Simulation summary

## F-terminated amorphous HfO$_2$ (6.7 F nm⁻²), C atom (bonded to 3 F and C; one of 2 alike) of intact adsorbed hexafluoroacetylacetone (enol), coverage = 0.84/nm2
r2SCAN+rVV10 results
remark: one small patch, and a learned potential made the glass; the surface is metastable, as it has a lower form; a bond of the surface opens
minimum C–F bond length: 1.33 angstrom
longest C–F bond length: 1.36 angstrom
bond distance R(C–C): 1.55 angstrom
height above the topmost non-hydrogen atom of the adsorbate-free surface: -0.9 angstrom